Calculated properties

Within r2SCAN, lutetium orthoaluminate perovskite is found to have a formation energy of -3.6 eV per atom.
CaMo₂O₄ (Pmmn, orthorhombic) was studied in r²SCAN+U, where its formation energy equals -2.3 eV per atom.